Relaxed structures from a DFT study of C on Si's site at the Si core of the basal 90° Shockley partial in SiC (P63mc)

They can include metastable forms and reference structures, such as a clean host or a free molecule. Learned potentials proposed many of the starting structures, and made any amorphous part.

The defect in the dipole's cell (C449Si447, charge +2), relaxed in r2SCAN:
896
Lattice="19.5527 -20.1928 -1.5565 17.7566 20.1928 1.5522 0 0 12.3107" pbc="T T T"
Si 8.974 -2.388 -0.184
C 8.89 -5.507 -0.063
C 17.573 -17.964 -0.018
Si 19.37 -17.34 -0.012
C 19.452 -15.447 -0.012
Si 15.94 -14.791 -0.014
Si 21.243 -14.822 -0.012
C 15.968 -12.904 -0.013
C 21.282 -12.919 -0.013
Si 14.206 -12.272 -0.013
Si 19.512 -12.285 -0.012
Si 24.852 -12.31 -0.019
C 14.204 -10.402 -0.014
C 19.521 -10.392 -0.011
C 24.865 -10.396 -0.013
Si 12.428 -9.792 -0.015
Si 17.743 -9.763 -0.011
Si 23.084 -9.755 -0.011
Si 28.433 -9.764 -0.015
C 12.411 -7.92 -0.019
C 17.722 -7.87 -0.009
C 23.077 -7.841 -0.006
C 28.441 -7.83 -0.008
Si 8.882 -7.355 -0.036
Si 14.171 -7.283 -0.012
Si 19.49 -7.24 -0.006
Si 24.858 -7.203 -0.005
Si 30.234 -7.209 -0.016
C 14.13 -5.406 -0.007
C 19.439 -5.347 -0.003
C 24.833 -5.285 0.005
C 30.257 -5.283 -0.02
Si 10.644 -4.888 -0.018
Si 5.409 -4.814 -0.022
Si 15.874 -4.748 -0.003
Si 21.201 -4.706 -0.002
Si 32.081 -4.691 -0.013
Si 26.622 -4.638 0.03
C 10.653 -3.058 -0.007
C 5.49 -2.928 -0.019
C 15.775 -2.857 0.005
C 21.09 -2.807 -0.001
C 32.154 -2.779 -0.02
Si 13.988 -2.255 0.006
Si 3.789 -2.239 0.01
Si 19.264 -2.2 0.002
Si 30.371 -2.115 -0.031
C 13.787 -0.367 0.031
C 19.063 -0.313 0.005
C 36.004 -0.303 -0.009
Si 22.505 0.394 0.034
C 26.575 -2.699 0.085
Si 24.697 -2.101 0.082
C 4.053 -0.346 0.07
Si 5.932 0.243 0.122
Si 11.99 0.228 0.073
Si 27.477 0.549 0.126
C 24.449 -0.136 0.242
Si 9.405 0.204 1.202
C 8.072 -3.03 1.363
C 8.967 2.095 1.413
C 20.228 -17.979 1.53
C 22.118 -15.465 1.528
C 16.801 -15.432 1.523
Si 23.919 -14.851 1.522
Si 18.584 -14.806 1.525
C 13.321 -12.885 1.524
C 18.621 -12.91 1.526
C 23.952 -12.937 1.522
Si 16.857 -12.279 1.525
Si 22.178 -12.294 1.526
C 11.546 -10.419 1.522
C 16.86 -10.397 1.526
C 22.191 -10.391 1.528
C 27.539 -10.407 1.523
Si 9.771 -9.811 1.521
Si 15.085 -9.775 1.526
Si 20.409 -9.76 1.529
Si 25.76 -9.757 1.527
C 9.764 -7.948 1.51
C 15.064 -7.893 1.526
C 20.392 -7.859 1.532
C 25.762 -7.83 1.532
Si 11.529 -7.326 1.525
Si 16.824 -7.256 1.53
Si 22.167 -7.227 1.533
Si 27.549 -7.195 1.536
C 6.257 -5.459 1.515
C 11.509 -5.466 1.53
C 16.774 -5.37 1.535
C 22.12 -5.327 1.537
C 27.556 -5.269 1.547
Si 8.029 -4.878 1.457
Si 13.241 -4.788 1.531
Si 18.526 -4.726 1.537
Si 23.892 -4.684 1.539
Si 29.38 -4.657 1.533
C 2.887 -2.872 1.54
C 13.169 -2.897 1.545
C 18.415 -2.831 1.541
C 23.775 -2.784 1.544
C 29.437 -2.743 1.53
Si 6.372 -2.359 1.526
Si 11.396 -2.312 1.528
Si 16.608 -2.217 1.546
Si 21.934 -2.185 1.542
Si 33.114 -2.174 1.523
C 1.341 -0.317 1.548
C 21.697 -0.296 1.541
C 33.348 -0.279 1.496
Si 19.88 0.332 1.546
Si 35.16 0.338 1.521
Si 29.92 0.423 1.51
C 3.351 2.195 1.55
C 19.726 2.221 1.547
C 30.07 2.299 1.546
Si 5.181 2.797 1.544
Si 10.751 2.757 1.517
Si 16.15 2.824 1.55
Si 21.455 2.884 1.549
Si 31.863 2.902 1.537
C 5.247 4.698 1.535
C 10.687 4.66 1.532
C 16.067 4.713 1.545
C 21.392 4.753 1.548
C 31.916 4.781 1.538
Si 7.056 5.307 1.509
Si 12.468 5.316 1.541
Si 17.833 5.359 1.545
Si 28.411 5.431 1.544
C 7.076 7.231 1.527
C 12.443 7.227 1.542
C 17.797 7.251 1.544
C 23.12 7.268 1.545
C 28.412 7.296 1.539
Si 10.653 7.853 1.539
Si 16.01 7.871 1.544
Si 21.34 7.886 1.545
Si 26.646 7.909 1.544
C 10.657 9.773 1.542
C 16.006 9.766 1.544
C 21.33 9.76 1.542
C 26.642 9.766 1.536
Si 14.228 10.402 1.544
Si 19.558 10.396 1.544
Si 24.867 10.379 1.539
C 24.866 12.245 1.534
C 14.25 12.311 1.546
C 19.572 12.285 1.544
Si 16.04 12.93 1.546
Si 21.348 12.897 1.541
C 16.094 14.825 1.548
C 21.389 14.778 1.542
Si 17.892 15.449 1.548
Si 16.255 17.995 1.549
Si 27.638 -2.115 1.586
C 11.156 -0.422 1.595
C 16.396 -0.331 1.563
Si 3.152 0.303 1.566
Si 14.568 0.285 1.587
C 24.717 0.578 1.552
C 24.882 2.088 1.559
C 14.383 2.178 1.553
Si 26.654 2.887 1.608
C 26.635 4.758 1.559
Si 23.143 5.393 1.551
C 18.001 17.347 1.554
C 27.995 -0.217 1.67
C 6.745 -0.524 1.758
C 8.277 -0.528 2.471
C 24.448 -0.144 2.85
Si 8.808 -2.359 2.906
Si 8.882 -7.342 3.044
C 8.879 -5.483 3.02
Si 24.693 -2.1 3.013
C 30.776 -0.249 2.994
Si 32.548 0.365 3.039
Si 7.941 2.719 2.972
C 7.953 4.642 3.027
C 17.568 -17.964 3.06
Si 19.365 -17.34 3.066
C 19.449 -15.447 3.065
Si 15.948 -14.78 3.063
Si 21.241 -14.821 3.065
C 15.974 -12.897 3.065
C 21.281 -12.918 3.064
Si 14.208 -12.275 3.065
Si 19.511 -12.286 3.066
Si 24.854 -12.312 3.059
C 14.205 -10.405 3.065
C 19.52 -10.393 3.068
C 24.866 -10.397 3.065
Si 12.431 -9.797 3.061
Si 17.742 -9.765 3.067
Si 23.084 -9.756 3.068
Si 28.432 -9.763 3.065
C 12.418 -7.93 3.058
C 17.721 -7.872 3.069
C 23.077 -7.841 3.071
C 28.441 -7.83 3.075
Si 14.173 -7.284 3.063
Si 19.489 -7.241 3.071
Si 24.858 -7.203 3.072
Si 30.234 -7.208 3.075
C 14.134 -5.407 3.066
C 19.436 -5.349 3.075
C 24.832 -5.285 3.072
C 30.259 -5.284 3.081
Si 5.409 -4.819 3.064
Si 10.618 -4.833 3.05
Si 15.874 -4.746 3.074
Si 21.198 -4.708 3.076
Si 32.087 -4.698 3.072
Si 26.62 -4.629 3.073
C 5.495 -2.942 3.072
C 10.576 -2.938 3.058
C 15.773 -2.852 3.083
C 21.082 -2.811 3.079
C 32.172 -2.798 3.074
C 26.569 -2.684 3.066
Si 3.785 -2.248 3.079
Si 13.979 -2.248 3.089
Si 19.26 -2.2 3.081
Si 30.403 -2.122 3.065
C 3.971 -0.35 3.109
C 13.702 -0.366 3.144
C 19.05 -0.314 3.08
C 35.994 -0.301 3.071
Si 5.766 0.24 3.146
Si 0.503 0.322 3.091
Si 17.243 0.313 3.091
Si 22.492 0.389 3.057
C 6.067 2.131 3.067
C 11.662 2.119 3.088
C 17.07 2.205 3.086
C 22.342 2.253 3.087
C 32.699 2.255 3.069
C 27.522 2.363 3.15
Si 2.487 2.831 3.091
Si 13.451 2.783 3.093
Si 18.818 2.848 3.085
Si 24.072 2.888 3.119
Si 34.484 2.873 3.072
Si 29.275 3.004 3.091
C 13.377 4.681 3.083
C 18.739 4.731 3.084
C 24.038 4.756 3.081
C 29.292 4.845 3.077
Si 9.758 5.278 3.066
Si 15.154 5.336 3.085
Si 20.493 5.379 3.086
Si 25.781 5.42 3.099
Si 31.068 5.439 3.077
C 9.757 7.209 3.076
C 15.121 7.239 3.083
C 20.462 7.262 3.083
C 25.77 7.286 3.082
Si 7.977 7.862 3.07
Si 13.331 7.861 3.083
Si 18.68 7.881 3.083
Si 23.995 7.896 3.081
Si 29.306 7.912 3.078
C 13.331 9.768 3.083
C 18.672 9.765 3.082
C 23.984 9.76 3.078
Si 11.552 10.418 3.082
Si 16.897 10.4 3.083
Si 22.211 10.387 3.08
C 11.567 12.345 3.085
C 16.918 12.298 3.084
C 22.218 12.266 3.08
Si 18.7 12.918 3.083
Si 23.99 12.866 3.073
Si 13.367 12.951 3.083
C 18.753 14.807 3.085
C 13.409 14.855 3.084
Si 20.539 15.427 3.084
Si 15.222 15.467 3.085
C 15.322 17.368 3.086
Si 18.91 17.979 3.093
Si 11.819 0.219 3.19
Si 27.85 0.566 3.438
Si 8.34 0.213 4.293
C 8.058 -3.009 4.496
Si 29.954 0.534 4.469
C 8.796 2.081 4.503
C 20.226 -17.977 4.604
Si 22.036 -17.358 4.609
C 22.117 -15.463 4.602
C 16.801 -15.434 4.602
Si 18.584 -14.807 4.605
Si 23.918 -14.849 4.597
C 13.321 -12.89 4.604
C 18.621 -12.911 4.605
C 23.952 -12.936 4.598
Si 16.857 -12.279 4.605
Si 22.178 -12.294 4.603
C 11.549 -10.412 4.601
C 16.859 -10.396 4.606
C 22.191 -10.39 4.606
C 27.538 -10.408 4.6
Si 9.772 -9.81 4.595
Si 15.084 -9.773 4.604
Si 20.41 -9.758 4.607
Si 25.76 -9.754 4.605
C 9.765 -7.949 4.582
C 15.063 -7.89 4.604
C 20.396 -7.853 4.609
C 25.759 -7.825 4.611
Si 11.528 -7.324 4.588
Si 16.824 -7.255 4.608
Si 22.172 -7.218 4.61
Si 27.543 -7.182 4.613
C 6.257 -5.465 4.597
C 11.508 -5.46 4.583
C 16.773 -5.369 4.613
C 22.131 -5.311 4.613
C 27.532 -5.24 4.624
Si 8.021 -4.87 4.556
Si 13.248 -4.799 4.606
Si 18.526 -4.725 4.615
Si 23.907 -4.655 4.603
Si 29.337 -4.611 4.608
C 2.889 -2.866 4.62
C 13.184 -2.918 4.617
C 18.415 -2.831 4.621
C 23.821 -2.725 4.585
C 29.329 -2.629 4.601
Si 11.415 -2.366 4.628
Si 6.376 -2.3 4.609
Si 16.611 -2.217 4.623
Si 21.951 -2.171 4.608
Si 33.124 -2.176 4.604
C 1.355 -0.317 4.638
C 16.411 -0.33 4.631
C 21.699 -0.289 4.591
C 33.342 -0.281 4.593
Si 14.595 0.287 4.645
Si 19.882 0.335 4.611
Si 35.153 0.339 4.609
Si 25.105 0.418 4.571
C 3.365 2.189 4.633
C 14.399 2.18 4.627
C 19.718 2.222 4.623
C 24.959 2.292 4.645
C 30.131 2.382 4.612
Si 10.682 2.684 4.601
Si 5.201 2.782 4.627
Si 16.158 2.826 4.626
Si 21.45 2.875 4.631
Si 31.888 2.937 4.612
C 10.654 4.62 4.612
C 5.254 4.688 4.615
C 16.072 4.715 4.623
C 21.392 4.751 4.622
C 26.663 4.828 4.644
C 31.934 4.806 4.613
Si 7.063 5.294 4.588
Si 12.451 5.296 4.618
Si 17.836 5.359 4.624
Si 23.14 5.402 4.622
Si 28.426 5.45 4.629
C 7.079 7.223 4.605
C 12.435 7.216 4.619
C 17.799 7.252 4.622
C 23.119 7.275 4.616
C 28.425 7.311 4.621
Si 10.651 7.854 4.615
Si 16.012 7.872 4.622
Si 21.339 7.888 4.62
Si 26.65 7.909 4.62
C 10.657 9.774 4.619
C 16.007 9.766 4.621
C 21.329 9.762 4.62
C 26.641 9.766 4.612
Si 14.229 10.405 4.621
Si 19.557 10.396 4.621
Si 24.867 10.381 4.615
C 24.867 12.25 4.611
C 14.25 12.313 4.622
C 19.571 12.285 4.622
Si 16.041 12.931 4.622
Si 21.346 12.897 4.619
C 16.094 14.826 4.624
C 21.388 14.777 4.62
Si 17.892 15.451 4.625
C 18 17.35 4.63
Si 16.251 17.995 4.627
Si 27.381 -2.074 4.664
C 6.594 -0.404 4.688
Si 3.179 0.298 4.665
Si 26.669 2.98 4.678
C 11.027 -0.536 4.839
C 26.865 -0.238 4.77
C 9.485 -0.555 5.512
Si 8.974 -2.388 5.971
C 17.574 -17.964 6.137
Si 19.37 -17.34 6.143
C 19.452 -15.447 6.143
Si 15.941 -14.791 6.141
Si 21.243 -14.822 6.143
C 15.969 -12.903 6.142
C 21.282 -12.918 6.142
Si 14.207 -12.272 6.141
Si 19.512 -12.285 6.143
Si 24.852 -12.309 6.136
C 14.204 -10.401 6.142
C 19.521 -10.392 6.145
C 24.864 -10.394 6.143
Si 12.429 -9.789 6.14
Si 17.743 -9.763 6.144
Si 23.084 -9.753 6.145
Si 28.432 -9.762 6.14
C 12.412 -7.917 6.136
C 17.722 -7.869 6.146
C 23.076 -7.837 6.149
C 28.441 -7.829 6.146
Si 8.882 -7.355 6.119
Si 14.171 -7.282 6.144
Si 19.491 -7.238 6.149
Si 24.856 -7.193 6.148
Si 30.234 -7.209 6.138
C 8.89 -5.507 6.092
C 14.132 -5.405 6.149
C 30.258 -5.288 6.133
Si 10.644 -4.889 6.137
Si 5.409 -4.814 6.134
Si 32.081 -4.692 6.142
C 10.653 -3.058 6.148
C 5.489 -2.928 6.136
C 32.158 -2.784 6.134
Si 30.375 -2.114 6.121
C 36 -0.303 6.144
C 24.232 -0.249 6.091
C 30.634 -0.22 6.066
Si 22.488 0.36 6.143
Si 32.495 0.373 6.116
C 11.69 2.121 6.144
C 32.693 2.256 6.147
Si 7.952 2.722 6.091
C 7.957 4.646 6.126
Si 9.758 5.282 6.146
Si 7.977 7.862 6.147
C 19.441 -5.345 6.152
C 24.827 -5.27 6.153
Si 15.875 -4.747 6.153
Si 21.204 -4.701 6.153
Si 26.618 -4.62 6.185
C 15.778 -2.856 6.163
C 21.096 -2.802 6.153
C 26.564 -2.678 6.24
Si 13.989 -2.254 6.163
Si 3.789 -2.239 6.165
Si 19.269 -2.196 6.158
Si 24.648 -2.106 6.168
C 13.79 -0.366 6.188
C 4.053 -0.346 6.225
C 19.066 -0.31 6.164
Si 11.992 0.228 6.23
Si 0.496 0.323 6.164
Si 17.243 0.314 6.174
C 6.098 2.14 6.183
C 17.069 2.205 6.168
C 22.344 2.25 6.158
C 27.514 2.35 6.217
Si 13.464 2.795 6.157
Si 18.82 2.845 6.167
Si 24.058 2.942 6.164
Si 29.269 2.95 6.168
Si 34.481 2.87 6.153
C 13.382 4.688 6.158
C 18.741 4.73 6.163
C 24.028 4.801 6.158
C 29.292 4.817 6.163
Si 15.158 5.339 6.16
Si 20.497 5.378 6.164
Si 25.78 5.446 6.175
Si 31.065 5.428 6.155
C 9.758 7.211 6.153
C 15.124 7.241 6.16
C 20.464 7.262 6.161
C 25.769 7.306 6.163
Si 13.333 7.86 6.157
Si 18.681 7.88 6.161
Si 23.993 7.901 6.159
Si 29.311 7.923 6.156
C 13.333 9.766 6.158
C 18.672 9.765 6.16
C 23.982 9.764 6.155
Si 11.555 10.413 6.159
Si 16.897 10.4 6.16
Si 22.21 10.389 6.158
C 11.573 12.334 6.162
C 16.918 12.298 6.161
C 22.217 12.267 6.157
Si 13.369 12.947 6.163
Si 18.7 12.919 6.161
Si 23.991 12.864 6.152
C 13.415 14.85 6.165
C 18.752 14.809 6.163
Si 20.539 15.429 6.162
Si 15.225 15.466 6.164
C 15.328 17.366 6.165
Si 18.912 17.98 6.173
Si 5.932 0.243 6.278
Si 27.159 0.538 6.51
Si 9.406 0.204 7.357
C 8.072 -3.03 7.518
Si 8.029 -4.879 7.612
C 33.349 -0.28 7.65
Si 25.079 0.544 7.567
C 8.968 2.095 7.569
C 20.228 -17.979 7.686
C 22.118 -15.464 7.683
C 16.804 -15.431 7.679
Si 23.919 -14.85 7.677
Si 18.585 -14.805 7.68
C 13.325 -12.882 7.68
C 18.622 -12.909 7.682
C 23.952 -12.937 7.677
Si 16.857 -12.278 7.68
Si 22.178 -12.293 7.681
C 11.548 -10.411 7.68
C 16.86 -10.395 7.682
C 22.191 -10.389 7.684
C 27.538 -10.405 7.678
Si 9.771 -9.808 7.678
Si 15.085 -9.774 7.681
Si 20.409 -9.758 7.684
Si 25.759 -9.752 7.682
C 9.764 -7.946 7.666
C 15.064 -7.892 7.682
C 20.394 -7.856 7.687
C 25.759 -7.822 7.688
Si 11.529 -7.326 7.681
Si 16.825 -7.254 7.686
Si 22.168 -7.221 7.688
Si 27.548 -7.191 7.689
C 6.256 -5.459 7.671
C 11.509 -5.466 7.686
C 16.776 -5.368 7.691
C 22.123 -5.319 7.693
C 27.556 -5.265 7.7
Si 13.242 -4.787 7.687
Si 18.53 -4.723 7.693
Si 23.894 -4.666 7.695
Si 29.385 -4.662 7.685
C 2.886 -2.871 7.696
C 13.169 -2.897 7.7
C 18.423 -2.828 7.7
C 23.785 -2.763 7.703
C 29.452 -2.76 7.684
Si 6.372 -2.359 7.681
Si 11.396 -2.312 7.683
Si 16.614 -2.216 7.704
Si 21.945 -2.169 7.7
Si 33.116 -2.175 7.677
C 1.339 -0.316 7.703
C 16.405 -0.33 7.724
C 21.707 -0.285 7.704
Si 3.151 0.303 7.721
Si 14.573 0.285 7.745
Si 19.901 0.334 7.708
Si 35.159 0.338 7.675
Si 29.931 0.397 7.662
C 3.35 2.195 7.705
C 14.385 2.178 7.71
C 19.727 2.223 7.704
C 30.083 2.287 7.703
C 24.912 2.389 7.707
Si 5.181 2.797 7.699
Si 10.752 2.757 7.672
Si 16.153 2.823 7.707
Si 21.463 2.872 7.701
Si 31.862 2.898 7.691
Si 26.661 2.999 7.74
C 5.247 4.698 7.691
C 10.687 4.66 7.688
C 16.069 4.713 7.701
C 21.397 4.751 7.703
C 26.666 4.847 7.721
C 31.919 4.78 7.693
Si 7.055 5.308 7.664
Si 12.468 5.316 7.697
Si 17.836 5.358 7.702
Si 23.142 5.41 7.705
Si 28.427 5.464 7.695
C 7.076 7.231 7.683
C 12.443 7.227 7.697
C 17.799 7.251 7.7
C 23.119 7.282 7.701
C 28.425 7.322 7.694
Si 10.653 7.853 7.694
Si 16.011 7.871 7.7
Si 21.34 7.89 7.7
Si 26.651 7.919 7.699
C 10.657 9.774 7.697
C 16.007 9.765 7.7
C 21.328 9.764 7.698
C 26.642 9.774 7.691
Si 14.229 10.402 7.699
Si 19.557 10.397 7.699
Si 24.865 10.381 7.694
C 24.865 12.246 7.69
C 14.25 12.31 7.701
C 19.571 12.286 7.699
Si 16.04 12.93 7.701
Si 21.347 12.898 7.697
C 16.094 14.825 7.702
C 21.389 14.779 7.697
Si 17.892 15.45 7.703
C 18.001 17.347 7.708
Si 16.254 17.994 7.704
Si 27.664 -2.103 7.75
C 11.156 -0.422 7.75
C 6.745 -0.524 7.914
C 28.159 -0.243 7.867
C 8.277 -0.528 8.626
Si 8.808 -2.359 9.061
Si 7.941 2.719 9.127
C 17.57 -17.963 9.217
Si 19.367 -17.339 9.222
C 19.45 -15.446 9.22
Si 15.952 -14.777 9.219
Si 21.241 -14.821 9.22
C 15.975 -12.895 9.221
C 21.281 -12.917 9.22
Si 14.209 -12.273 9.221
Si 19.511 -12.285 9.221
Si 24.854 -12.311 9.214
C 14.206 -10.404 9.221
C 19.521 -10.391 9.223
C 24.866 -10.395 9.22
Si 12.431 -9.796 9.22
Si 17.743 -9.764 9.222
Si 23.084 -9.754 9.223
Si 28.432 -9.762 9.22
C 12.418 -7.929 9.215
C 17.722 -7.87 9.225
C 23.077 -7.838 9.227
C 28.441 -7.83 9.228
Si 8.882 -7.342 9.2
Si 14.173 -7.283 9.219
Si 19.491 -7.238 9.227
Si 24.856 -7.195 9.229
Si 30.235 -7.21 9.23
C 8.878 -5.483 9.175
C 14.134 -5.407 9.221
C 19.441 -5.345 9.232
C 24.83 -5.272 9.234
C 30.261 -5.289 9.237
Si 5.409 -4.819 9.22
Si 10.617 -4.833 9.205
Si 15.874 -4.746 9.229
Si 21.205 -4.701 9.234
Si 32.088 -4.699 9.227
Si 26.622 -4.628 9.227
C 5.495 -2.942 9.228
C 10.575 -2.938 9.213
C 15.773 -2.853 9.238
C 21.098 -2.803 9.245
C 32.177 -2.8 9.23
C 26.575 -2.69 9.226
Si 3.784 -2.248 9.235
Si 13.979 -2.248 9.244
Si 19.272 -2.198 9.242
Si 24.693 -2.109 9.217
Si 30.411 -2.119 9.218
C 19.076 -0.312 9.249
C 35.994 -0.301 9.226
C 24.422 -0.223 9.208
C 30.805 -0.247 9.164
Si 0.503 0.322 9.246
Si 22.569 0.371 9.219
Si 32.562 0.365 9.202
C 6.067 2.131 9.222
C 11.663 2.12 9.244
C 17.075 2.205 9.244
C 22.358 2.251 9.244
C 32.707 2.257 9.225
Si 2.487 2.832 9.246
Si 13.452 2.783 9.248
Si 18.824 2.847 9.241
Si 24.066 2.942 9.247
Si 34.488 2.874 9.227
Si 29.284 3.007 9.231
C 7.953 4.643 9.182
C 13.377 4.681 9.238
C 18.743 4.731 9.241
C 29.299 4.852 9.23
Si 9.757 5.279 9.221
Si 15.155 5.336 9.24
Si 20.498 5.378 9.24
Si 31.073 5.442 9.23
C 9.757 7.21 9.231
C 15.122 7.239 9.239
C 20.465 7.262 9.24
C 25.77 7.309 9.242
Si 7.976 7.863 9.225
Si 13.332 7.861 9.238
Si 18.681 7.88 9.239
Si 23.993 7.902 9.241
Si 29.312 7.923 9.232
C 13.331 9.768 9.239
C 18.672 9.765 9.238
C 23.982 9.764 9.236
Si 11.553 10.418 9.237
Si 16.898 10.4 9.238
Si 22.21 10.39 9.236
C 11.568 12.344 9.24
C 16.918 12.298 9.239
C 22.216 12.268 9.235
Si 13.367 12.95 9.239
Si 18.7 12.918 9.239
Si 23.99 12.867 9.228
C 18.752 14.808 9.241
C 13.41 14.853 9.239
Si 20.539 15.427 9.239
Si 15.222 15.466 9.241
C 15.323 17.367 9.241
Si 18.91 17.979 9.248
C 3.97 -0.35 9.264
C 13.703 -0.366 9.299
Si 5.765 0.24 9.301
Si 11.82 0.22 9.345
Si 17.256 0.314 9.254
C 27.529 2.375 9.284
C 24.032 4.801 9.255
Si 25.781 5.452 9.251
Si 27.866 0.566 9.542
Si 8.339 0.213 10.448
Si 29.978 0.55 10.621
C 9.765 -7.95 10.739
Si 11.528 -7.324 10.745
C 11.507 -5.46 10.738
Si 8.021 -4.869 10.711
C 8.057 -3.009 10.652
C 8.795 2.081 10.659
Si 7.063 5.294 10.744
C 20.227 -17.977 10.76
Si 22.037 -17.358 10.764
C 22.117 -15.463 10.758
C 16.801 -15.432 10.758
Si 18.585 -14.806 10.76
Si 23.919 -14.849 10.752
C 13.319 -12.889 10.76
C 18.622 -12.911 10.76
C 23.952 -12.936 10.753
Si 16.857 -12.278 10.761
Si 22.178 -12.294 10.758
C 11.547 -10.418 10.759
C 16.86 -10.395 10.762
C 22.191 -10.39 10.761
C 27.538 -10.408 10.755
Si 9.772 -9.811 10.753
Si 15.085 -9.773 10.76
Si 20.411 -9.757 10.762
Si 25.76 -9.755 10.759
C 15.063 -7.89 10.76
C 20.397 -7.852 10.765
C 25.76 -7.826 10.765
Si 16.824 -7.255 10.763
Si 22.174 -7.216 10.766
Si 27.544 -7.186 10.768
C 6.257 -5.465 10.752
C 16.774 -5.369 10.768
C 22.136 -5.308 10.772
C 27.535 -5.245 10.778
Si 13.248 -4.799 10.761
Si 18.526 -4.726 10.77
Si 23.914 -4.65 10.783
Si 29.341 -4.617 10.762
C 2.889 -2.866 10.776
C 13.183 -2.919 10.771
C 18.415 -2.832 10.775
C 23.841 -2.71 10.802
C 29.333 -2.632 10.756
Si 11.415 -2.366 10.783
Si 6.376 -2.3 10.764
Si 16.611 -2.218 10.777
Si 21.969 -2.171 10.782
Si 33.126 -2.175 10.76
Si 27.395 -2.109 10.811
C 6.593 -0.404 10.843
C 1.356 -0.317 10.794
C 16.411 -0.331 10.785
C 21.769 -0.285 10.781
C 33.351 -0.28 10.757
Si 3.179 0.298 10.821
Si 14.595 0.287 10.799
Si 19.911 0.337 10.784
Si 35.159 0.34 10.769
Si 25.135 0.437 10.816
C 3.365 2.189 10.789
C 14.399 2.18 10.782
C 19.727 2.222 10.783
C 24.966 2.301 10.78
C 30.139 2.395 10.764
Si 10.682 2.684 10.756
Si 5.201 2.782 10.783
Si 16.159 2.827 10.781
Si 21.459 2.874 10.774
Si 31.898 2.944 10.763
Si 26.67 2.995 10.79
C 10.654 4.62 10.767
C 5.254 4.688 10.771
C 16.072 4.715 10.778
C 21.395 4.749 10.782
C 26.665 4.835 10.793
C 31.938 4.811 10.769
Si 12.45 5.296 10.773
Si 17.836 5.359 10.778
Si 23.142 5.403 10.788
Si 28.428 5.457 10.773
C 7.079 7.224 10.76
C 12.435 7.216 10.774
C 17.799 7.252 10.777
C 23.119 7.275 10.785
C 28.425 7.315 10.773
Si 10.651 7.854 10.771
Si 16.012 7.872 10.777
Si 21.34 7.888 10.779
Si 26.65 7.912 10.779
C 10.657 9.774 10.774
C 16.007 9.766 10.777
C 21.329 9.762 10.776
C 26.642 9.768 10.771
Si 14.229 10.405 10.776
Si 19.557 10.396 10.777
Si 24.867 10.382 10.772
C 14.25 12.313 10.778
C 19.571 12.285 10.777
C 24.867 12.25 10.767
Si 16.04 12.931 10.778
Si 21.346 12.897 10.775
C 16.093 14.826 10.779
C 21.388 14.777 10.776
Si 17.892 15.451 10.78
C 18 17.35 10.786
Si 16.251 17.995 10.782
C 26.888 -0.257 10.903
C 11.025 -0.536 10.994
C 9.484 -0.555 11.667
C 30.623 -0.213 12.234
Si 7.952 2.722 12.246
Si 0.498 0.324 12.32
Si 17.239 0.313 12.326
Si 32.503 0.378 12.275
C 6.098 2.14 12.339
C 11.689 2.121 12.299
C 17.07 2.204 12.323
C 22.348 2.254 12.323
C 27.515 2.342 12.341
C 32.692 2.26 12.304
Si 13.463 2.795 12.311
Si 18.82 2.846 12.32
Si 24.077 2.893 12.308
Si 34.484 2.872 12.309
Si 29.293 2.975 12.314
C 7.957 4.646 12.281
C 13.382 4.688 12.313
C 18.74 4.73 12.318
C 24.039 4.758 12.333
C 29.287 4.823 12.314
Si 9.758 5.282 12.301
Si 15.157 5.34 12.314
Si 20.494 5.378 12.318
Si 25.78 5.425 12.33
Si 31.067 5.432 12.31
C 9.758 7.211 12.308
C 15.123 7.241 12.315
C 20.462 7.261 12.317
C 25.769 7.289 12.321
Si 7.977 7.862 12.303
Si 13.332 7.86 12.312
Si 18.68 7.88 12.317
Si 23.994 7.897 12.319
Si 29.306 7.915 12.313
C 13.333 9.766 12.314
C 18.672 9.765 12.316
C 23.984 9.761 12.312
Si 11.555 10.413 12.314
Si 16.897 10.4 12.316
Si 22.211 10.388 12.314
C 11.573 12.334 12.319
C 16.918 12.298 12.317
C 22.218 12.266 12.313
Si 13.369 12.948 12.319
Si 18.7 12.918 12.316
Si 23.991 12.864 12.308
C 18.752 14.809 12.318
C 13.415 14.85 12.321
Si 20.539 15.429 12.318
Si 15.225 15.466 12.32
C 15.329 17.366 12.322
Si 18.912 17.98 12.328
